Calculated properties

With r2SCAN+rVV10, we obtain for PdGe2 in Pnnm, No. 58 a density of 8.02 g/cm³, an energy above competing phases of 97 meV/atom, a cohesive energy of 4.38 eV/atom and a states at Fermi level of 0.34 per eV per atom.
Calculations on Ga2Te2S in Cc, No. 9 with derived from AMSET without the carriers' screening of phonons (r2SCAN's bands fitted to HSE06's, with spin-orbit coupling), and from the phonons' Boltzmann equation (r2SCAN+rVV10) yield a peak figure of merit with holes at 600 K for the lattice scaled from 300 K of 0.203.
Calculations on kesterite CZGS in I-4, No. 82 with r2SCANh yield an energy of formation of -0.61 eV/atom.
Calculations on cubic double perovskite barium magnesium tungstate (gap: G0W0) with r2SCAN with the gap of G₀W₀@r2SCAN, with independent particles yield a highest principal long-wave refractive index of 2.04 and an energy of the single oscillator that stands for its dispersion of 9.3 eV.
With perturbation theory (r2SCAN), we obtain for IrTe6Br3 in R-3c, No. 167 an electronic permittivity, as AMSET was given it of 9.8.
Calculations on the (111) surface of Sc2Al3 in Fdd2 with DFT-r2SCAN yield a surface energy of 1.43 J/m2.
With the Boltzmann equation for a metal (r2SCAN, scaled by Ziman's formula, with PBEsol's spin-orbit correction), we obtain for Ta3Cu2 in I4/mmm, No. 139 a phonon-limited resistivity at 77 K by Ziman's formula in r2SCAN, with any correction for spin-orbit coupling of 4.55 μΩ cm.
With isotropic Eliashberg theory in r2SCAN, we obtain for Y2Pt3Ge5 in Cmc2_1, No. 36 a superconducting temperature by isotropic Eliashberg theory of 0.6 K.
With DFT-HSE06, we obtain for LaSc3Te6 in P2_1/m, No. 11 (temperature: 300) a lattice thermal conductivity in its best direction at 300 K by the Boltzmann equation in HSE06 of 2.51 W/(m K), a mean lattice thermal conductivity with one isotope of each element at 300 K by the Boltzmann equation in HSE06 of 1.75 W/(m K), a share of the heat-carrying phonons' scattering that is by four-phonon collisions at 300 K by the Boltzmann equation in HSE06 of 5.9 %, a free path beyond which half of the heat is carried at 300 K by the Boltzmann equation in HSE06 of 19.7 nm, a lattice thermal conductivity along a at 300 K by the Boltzmann equation in HSE06 of 1.10 W/(m K) and a lattice thermal conductivity along b at 300 K by the Boltzmann equation in HSE06 of 2.51 W/(m K).
Calculations on Cs3Cr2Br9 in P6_3/mmc, No. 194 with DFT-r2SCAN yield a largest atomic moment of 2.80 μB, a magnetisation of 0.00 T and a lead of parallel spins over the best other order of -1 meV per magnetic atom.
With HSEsol, we obtain for InAlSe2 in I4/mcm, No. 140 a net moment of 0.00 μB/atom.
Calculations on CuNi3O6 in R3, No. 146 with DFT-r2SCAN yield a width of the hyperbolic range of photon energy of 0.00 eV, a chroma C* of 5, a lightness L* of 75, a redness a* of -4, a yellowness b* of 2 and a share of sunlight that a flat surface absorbs of 53 %.
Calculations on CaSb2Te4 in R-3m, No. 166 with HSE06+D3 yield a volume of 30.6 Å³/atom.
Calculations on garnet-type La3Lu2Ga3O12 with an independent-particle absorption spectrum (r2SCAN, shifted to HSE06's gap) yield a photon energy at which absorption reaches 1 per μm of 4.79 eV, a long-wave birefringence by independent particles of 0.000, a spread of the onset of absorption between polarisations of 0.00 eV, a long-wave refractive index by independent particles of 1.91, an electronic permittivity by independent particles of 3.67 and an absorption coefficient at 589 nm of 0.00 per μm.
Calculations on CaMgF4 in C2/c, No. 15 with an optimally tuned hybrid yield a calculated band gap of 12.75 eV.
With DFT-r2SCAN, we obtain for Pt5AgP in P4/mmm, No. 123 an energy of formation of -0.21 eV/atom.
Calculations on Na2Sr3P4 in P2_1/c, No. 14 with strained cells' stresses (r2SCAN+rVV10) yield a longitudinal modulus, as AMSET was given it of 80 GPa.
With DFT-HSE06, we obtain for K2WSe4 in Pnma a calculated least direct gap of 1.82 eV.
Calculations on the (011) surface of Mn3FeGe2 in Ibam with r2SCAN+rVV10 yield a work function of 4.53 eV.
With DFT-r2SCAN, we obtain for TaNb3Ga2C2 in P3m1 a density of 8.99 g/cm³, an energy above competing phases of 5 meV/atom, a cohesive energy of 6.60 eV/atom and a states at Fermi level of 0.42 per eV per atom.
With DFT-r2SCAN, we obtain for Sr2AmTiO6 in P4/mmm, No. 123 an energy of formation of -3.13 eV/atom.
With HSE06 with independent particles, we obtain for Pb2TeS in R-3m (wavelength: 248) an absorption coefficient at 248 nm on HSE06's bands of 131.30 per μm and an electronic permittivity by independent particles on HSE06's bands of 15.34.
With DFT-r2SCAN, we obtain for Mg2HgCdS4 in I-42m a density of 4.22 g/cm³, an energy above competing phases of 27 meV/atom and a cohesive energy of 3.17 eV/atom.
With r2SCAN, from the optical spectrum, we obtain for Ac3Pt7Cu2 in R-3m, No. 166 a plasma energy of the free electrons of 2.94 eV.
With r2SCAN+DMFT at 600 K with a fixed double counting, paramagnetic, with an assumed rate for phonons, we obtain for ErFe8Al4 in I4/mmm a resistivity at 600 K by DMFT of 119 μΩ cm.
Calculations on Ca2RuH6 in Fm-3m, No. 225 with Boltzmann equation in r2SCAN yield a share of the lattice thermal conductivity that is tunnelling between modes at 300 K by the Boltzmann equation in r2SCAN of 1.26 %, a ratio of the best direction's lattice thermal conductivity to the worst's at 300 K by the Boltzmann equation in r2SCAN of 1.00, a lattice thermal conductivity in its worst direction at 300 K by the Boltzmann equation in r2SCAN of 17.33 W/(m K), a mean width of the phonons, as a share of their frequency, in r2SCAN at 300 K of 1.5 % and a mean lattice thermal conductivity in r2SCAN at 300 K of 17.33 W/(m K).
Calculations on a (10-10)-oriented HfVBr6 surface in P-31m, No. 162 with r2SCAN+U yield an ionization energy of 6.33 eV.
Calculations on KNb6Se8 in P-3, No. 147 with DFT-r2SCAN yield a net moment of 0.00 μB/atom.
Calculations on K3GdI6 in C2, No. 5 with r2SCAN+rVV10 (remark: the magnetic order is undecided) yield a largest atomic moment of 7.01 μB, a magnetisation of 0.18 T and a lead of parallel spins over the best other order of 0.0 meV per magnetic atom.
With r2SCAN+rVV10, we obtain for Cs2P2S6 in Immm, No. 71 a lattice thermal conductivity along a at 300 K by the Boltzmann equation in r2SCAN of 1.08 W/(m K), a lattice thermal conductivity along b at 300 K by the Boltzmann equation in r2SCAN of 0.51 W/(m K), a lattice thermal conductivity along c at 300 K by the Boltzmann equation in r2SCAN of 0.75 W/(m K), a free path beyond which half of the heat is carried at 300 K by the Boltzmann equation in r2SCAN of 8.8 nm, a mean lattice thermal conductivity with one isotope of each element at 300 K by the Boltzmann equation in r2SCAN of 0.79 W/(m K) and a share of the heat-carrying phonons' scattering that is by four-phonon collisions at 300 K by the Boltzmann equation in r2SCAN of 16.9 %.
Calculations on Al4Sb3As in P-43m with strained cells' stresses (r2SCAN+rVV10) yield a longitudinal modulus, as AMSET was given it of 107 GPa.
With phonons alone in r2SCAN, at 300 K, we obtain for Y4AsTe3 in Cmmm a mean free path of electrons at 300 K in r2SCAN of 6.2 nm.